Calculated properties

1. amorphous InGaZnO4 cooled from the melt at 270 K/ps, In atom (neighbours O at 2.12, 2.21, 2.22, 2.23, 2.24 and 2.28 Å; nearest metal Ga at 2.92 Å; 3.62 Å from the defect) at interstitial H (charge 0; as H on metal; nearest metals Zn at 1.7 Å, In at 2.1 Å, Ga at 2.7 Å, Zn at 2.8 Å and Ga at 3.0 Å): LAK on r2SCAN geometries (remark: a learned potential made the glass; the structure isn't a minimum in HSE06; this form is never the stable one in HSE06) net s spin on the atom (in its PAW sphere) -0.001 electrons, net p spin on the atom (in its PAW sphere) -0.002 electrons, net d spin on the atom (in its PAW sphere) 0.000 electrons